Q: What does HSE06 ΔSCF on r2SCAN+rVV10 geometries give for a Si atom (in C4H12NSi; bonded to 2 H and N, and to O of the surface) of the adsorbed product of the step O-H* + SiH2(NHtBu)2 → O-SiH2(NHtBu)* + tBuNH2 on (101) surface of α-cristobalite SiO2 with a single-silanol density of 4.9 nm⁻² (adsorbed at a surface density of 0.61 × 10¹⁴ per cm²) (remark: not checked against measurements; the product may have lower forms)?
A: The core-level Si 2p3/2 binding-energy shift (relative to Si bonded to 2 H and 2 N in gaseous SiH2(NHtBu)2) is 1.12 eV.